Computed values

| Crystal | Space group | System | Method | Remark | Result |
|---|---|---|---|---|---|
| gas-phase SiCl2(CH2CH3)2 + Zn(C2H5)2 ligand-exchange product complex before dissociation into SiCl(CH2CH3)3 and Zn(C2H5)Cl | - | spin-zero state | ωB97M-V//ωB97X-D3(BJ) | not checked against measurements | enthalpy change from the free reactants at 298 K -97.7 kJ mol⁻¹ |
| wz-GaN:Be,Ge with 25% Be and 25% Ge as percentages of all cation sites | - | zero stress, one Ga24Be12Ge12N48 special quasirandom structure (SQS) | DFT-LDA | not checked against measurements | a lattice parameter 3.055 Å; lattice constant c 4.983 Å |
| amorphous In2O3 | - | O atom (of those within 4 Å) whose 1s level changes most at an O vacancy (charge +2) | HSE06 ΔSCF on r2SCAN geometries | not checked against measurements; a learned potential made the glass; without the cell's charged background, about 0.2 eV higher per unit of positive charge; some sites aren't minima in HSE06; some sites include a lasting rearrangement of the glass | mean shift in O 1s core-electron binding energy (ΔCEBE) across 29 sites, measured from the oxygen average in the defect-free film 0.34 eV; E_b(O 1s, lowest of 29 sites) − E_b(O 1s, defect-free film mean) -0.57 eV; E_b(O 1s, highest of 29 sites) − E_b(O 1s, defect-free film mean) 1.27 eV; O 1s ⟨ΔE_b⟩ over the 17 sites with bonds to 3 In (zero at the mean O binding energy of the film without defects) 0.19 eV; O 1s ⟨ΔE_b⟩ over the 11 sites with bonds to 4 In (zero at the mean O binding energy of the film without defects) 0.58 eV |
| a-InGaZnO (In:Ga:Zn = 1:2:1) | - | In atom (bonded to 6 O; 3.55 Å from the defect) at an O vacancy with one H 3.9 Å away (charge -1; as H on metal; the missing O was bonded to 1 In and 2 Ga; the metals nearest to the vacant site are In at 1.4 Å, Ga at 1.7 Å, Zn at 2.2 Å, Ga at 2.8 Å and Zn at 3.6 Å) | r2SCAN meta-GGA | such values missed their lab check, which had only other elements; a learned potential made the glass; metals trap two of the electrons, and in HSE06 such forms are almost never as stable as charge +1 | quadrupole coupling constant C_Q of ¹¹⁵In 240 MHz; η_Q 0.76 |
| α-aluminium oxide | R-3c, No. 167 | ruthenium substituting for aluminum, charge -2, spin 1/2, about C1 symmetry, nucleus: Ru with 6 O at 2.10 to 2.30 Å, part of the defect and with the most spin | r2SCAN on HSE06 geometries | this charge is never the stable one | atomic spin population (Voronoi partitioning) 0.800 electrons |
| the gas-phase silylation BBr3 + SiHCl3 → BBr2SiCl3 + HBr | - | - | ωB97M-V//ωB97X-D3(BJ) | - | Eckart-barrier tunneling enhancement factor at the highest saddle point at 100 °C 1.4; Eckart-barrier tunneling enhancement factor at the highest saddle point at 200 °C 1.2; Eckart-barrier tunneling enhancement factor at the highest saddle point at 300 °C 1.1; Eckart-barrier tunneling enhancement factor at the highest saddle point at 400 °C 1.1 |
| rupture of the Si–H bond in SiH2(OH)-H on reaction with F⁻ in aqueous medium | - | 3 additional explicit water molecules, 1 M etchant, associative mechanism | ωB97M-V/SMD//B3LYP-D4 | this method missed its lab check; the change with temperature is unreliable | ΔG‡ at 80 °C (maximum rise in G from the reactants or any prior minimum) 95.1 kJ mol⁻¹; log10 of the Eyring rate constant per bond (s⁻¹) at 80 °C and 1 M etchant -1.2 |
| interstitial Ir atom in a-SiC:H with 42% H | - | charge state q = 0, lowest-energy site per supercell, averaged over supercells | DD-PBE0 on r2SCAN geometries | not checked against measurements; the glass is a bond-switching model; charge or spin leaves the guest in some cells | incorporation energy relative to an isolated Ir atom -5.69 eV |
| the gas-phase ligand exchange IrCl3 + SiH(CH3)3 → IrHCl2 + SiCl(CH3)3 | - | - | ωB97M-V//ωB97X-D3(BJ) | - | Eckart-barrier tunneling enhancement factor at the highest saddle point at 100 °C 1; Eckart-barrier tunneling enhancement factor at the highest saddle point at 200 °C 1; Eckart-barrier tunneling enhancement factor at the highest saddle point at 300 °C 1; Eckart-barrier tunneling enhancement factor at the highest saddle point at 400 °C 1 |
| non-crystalline In-Zn oxide of metal composition In:Zn = 2:1 | - | O atom (bonded to 4 In; to 3 In without the defect; 3.56 Å from the defect) at interstitial H (charge +1; as a hydroxyl; nearest metals In at 2.6 Å, In at 2.7 Å, In at 2.8 Å, In at 2.9 Å and In at 3.0 Å) | HSE06 on r2SCAN geometries | such values missed their lab check; a learned potential made the glass | ¹⁷O C_Q 3.55 MHz |
| formation of MoH(C6H6)Cl(CO)2 from Mo(C6H6)(CO)2 and HCl by gas-phase oxidative addition | - | - | ωB97M-V//ωB97X-D3(BJ) | - | Eckart-barrier tunneling enhancement factor at the highest saddle point at 100 °C 1; Eckart-barrier tunneling enhancement factor at the highest saddle point at 200 °C 1; Eckart-barrier tunneling enhancement factor at the highest saddle point at 300 °C 1; Eckart-barrier tunneling enhancement factor at the highest saddle point at 400 °C 1 |
| gallium(III) antimonide | F-43m, No. 216 | coherent twin boundary with (111) as the twin plane, rotational twin, periodic images 36 Å apart | TASK on r2SCAN geometries | not checked against measurements; a shift away from the gap comes only from the repetition | theoretical BGN 0.002 eV; VBM shift relative to the perfect crystal 0.011 eV; conduction-band-edge shift with respect to the defect-free crystal, ΔE_CBM 0.009 eV |
| Al2O3 layer on the (0001) surface of Al0.25Ga0.75N | - | Al atom (bonded to 5 O at 1.78 to 1.89 Å; 1.7 Å from the defect's centre; 4.2 Å into the amorphous Al2O3 from the interface at the Ga face (0001) of Al0.25Ga0.75N) at an O vacancy (charge +2; 2.7 Å into the amorphous Al2O3 from the interface at the Ga face (0001) of Al0.25Ga0.75N) in a stack | HSE06 ΔSCF | atoms' shifts narrowly missed their lab check; one small model of the interface; the glass has partly ordered; the frozen core made Al's shifts 12% off in test molecules | change in the same atom's Al 2p binding energy on introducing the defect 1.48 eV |
| amorphous In-Ga-Zn oxide (In:Ga:Zn = 10:1:1) | - | O atom (bonded to 3 In; to 4 In without the defect; 3.11 Å from the defect) at interstitial H (charge +1; as a hydroxyl; nearest metals In at 2.7 Å, In at 2.7 Å, In at 2.9 Å, Zn at 3.1 Å and In at 3.1 Å) | r2SCAN meta-GGA | not checked against measurements; a learned potential made the glass; without the cell's charged background, about 0.2 eV higher per unit of positive charge; with the core hole its sign may differ | initial-state O 1s core-level shift (CLS) from the mean O binding energy in the defect-free film -0.15 eV; initial-state O 1s core-level binding energy shift relative to the same atom in the defect-free structure -0.22 eV |
| elemental silicon | - | complex formed by substitutional tin and substitutional zinc, lowest-energy structure taken separately for each charge | HSE06 hybrid DFT | - | E(-/2-) - E_VBM 0.94 eV; linear pressure coefficient of ε(-1/-2) − E_VBM 0 meV/GPa; ∂(E_CBM − ε(-1/-2))/∂P -18 meV/GPa |
| reaction AlH3(N(CH3)3)* → AlH3* + N(CH3)3* on Al/Sc-terminated Al3Sc(111) precovered with 5.2 I per nm² | - | lateral cell area: 1.16 nm² | rev-vdW-DF2 | this method missed its lab check on clean surfaces' barriers; the layer rearranges into a higher form than its reference, and a lower one may exist; no saddle was found on the path | energy barrier of the proposed pathway from the adsorbed reactant 1.17 eV |
| isolated Ta adatom at the B-type step (triangular microfacet) on Zn(0001) | - | - | GGA-PBEsol | the same calculation in r2SCAN+rVV10 missed its lab check on barriers | E_a for hopping on the upper terrace 1.082 eV |
| dissociative electron ionisation of an isolated Nb(CF3)Cl4 molecule into NbCl4⁺, neutral CF3 and 2 outgoing electrons | - | - | r2SCAN-D4//ωB97X-D3(BJ) | not checked against measurements | thermochemical threshold E_th(0 K) 9.11 eV |
| graphite(0001) | - | recoil ejection of C from the surface, kick along the outward normal to the C atom, which has 3 C-C bonds to the surface and is outermost, 1.30 nm² cell at 0 K | RPBE on r2SCAN geometries | the same calculation in r2SCAN missed its lab check on differences between elements' cohesive energies | energy to remove a neutral C atom to infinity without relaxation 15.36 eV |
| subsurface N interstitial in Ru(10-11) | - | 7 N* per cell, areal density 10.6 nm⁻², weakest-binding one moved to its minimum-energy site in the first 2.15 Å under the surface, other N* staying adsorbed | r2SCAN+rVV10 on rescaled rev-vdW-DF2 geometries | the same calculation in rev-vdW-DF2 missed its lab check on pure metals; reference state: metastable, as a structure with two adatoms bonded lies lower | energy relative to the N adatom 0.22 eV |
| gaseous BMe2(dmp) | - | name: (3-dimethylaminopropyl)dimethylborane | PBE0-D3(BJ)//ωB97X-D3(BJ) | not checked against measurements | vertical ionization potential 8.83 eV; adiabatic ionization energy 7.66 eV |
| a-InGaZnO (In:Ga:Zn = 2:3:1) | - | O atom (bonded to 1 In, 1 Ga and 1 Zn; 3.51 Å from the defect) at interstitial H (charge +1; as a hydroxyl; nearest metals Ga at 2.4 Å, Ga at 2.6 Å, In at 2.7 Å, Ga at 2.8 Å and Ga at 3.0 Å) | LAK on r2SCAN geometries | such values missed their lab check; a learned potential made the glass | ¹⁷O C_Q 5.26 MHz |
| α-cristobalite SiO2(101) slab bearing 4.9 single silanols (≡Si-OH) per square nanometer of surface | - | band of the bend of SiH bonded to two N and O (mixed with the torsion of OH bonded to Si; the lower in wavenumber of 2 such; one mode per cell) at the reacting site after the step Hf-O-H* + SiH(NMe2)3 → Hf-O-SiH(NMe2)2* + HNMe2 (earlier: HfCl4 binds at O-H and loses Cl as HCl, then H2O replaces the grafted group's Cl with OH, releasing HCl (three times)), A_cell = 1.6 nm² | GGA-PBEsol | not checked against measurements; the product may have lower forms; rough, from few k-points | infrared band strength per cell, summed over the two in-plane axes 47 km/mol |
| β-ZrF4(100) slab with one ZrF4 unit added | - | reaction Zr* + 4 F* + 2 N2H4(g) → ZrF4(N2H4)2(g) at the added Zr atom (originally bonded to 6 F), A = 1.54 nm² per surface cell | HSE06-D3(BJ)//r2SCAN+rVV10 | not checked against measurements | net reaction energy per atom removed -0.42 eV |